First-principles data

- oxygen vacancy in amorphous InGaZnO4 (cooling rate 3 K/ps), 168-atom cell, configuration 6: DFT-r2SCAN (remark: a learned potential made the glass; not checked against measurements) long-range migration barrier from the lowest-energy site, charge state +2 1.37 eV
- H interstitial in amorphous In-Ga-Zn-O (In:Ga:Zn = 4:2:3), 168-atom cell, configuration 2: DFT-r2SCAN (remark: a learned potential made the glass; the activation energy is too high, to judge by measurements) long-range migration barrier from the lowest-energy site, charge state +1 1.49 eV